Simulation summary

According to r2SCAN, a Ni interstitial defect (Ni_{i}) in tetragonal hafnium oxide (remark: this charge state isn't settled) has a r_min(Ni–O), charge state q = +4 of 1.84 Å.